Computed values

According to r²SCAN+rVV10, monoclinic gallium bromide (GaBr2) [C2/m] (pressure: 3 GPa) has a hole effective mass (harmonic mean over directions) of 0.808 m0 and a median ħω of optical transitions of 7.018 eV.